DFT results

| Crystal | Space group | Theory | Volume [Å³ per atom] |
|---|---|---|---|
| VMo6 | No. 12 | MACE-MPA-0 (machine-learned potential) | 15.4 |